Computed values

crystal; symmetry; system; theory; remark; calculated electronic band gap [eV]
GeTiCSn; Pmm2; -1% biaxial strain in the (001) plane; DFT-PBE; -; 0.00
SrCu2Ga; R-3m; -; DFT-PBE; -; 0.00
GaIn3P2As2; Cm; +2% biaxial strain in the (001) plane; PBE0; doubtful: the step to a band edge, which was taken from another method's bands, may not hold here; 0.82
MoWTe4; P-6m2; +3% biaxial strain in the (0001) plane, other dimensions held; PBE0@PBE; -; 1.61